DFT results

Formula; Space group; Theory; Remark; Enthalpy of mixing ΔH_mix from the R3m end members Lu₂PtNiSb₂ and Lu₂PtCoSb₂ [meV/atom]
Lu₄Pt₂CoNiSb₄; R3m; DFT (PBEsol); doubtful: the cell and its end members may not have kept one structure; -2.194